DFT results

r²SCAN+U run on Lu2NiFeO6 (lutetium nickel iron oxide) in P21/c, #14 finished: D_calc = 8.73 g/cm^3, N(EF) = 0.126 per eV per atom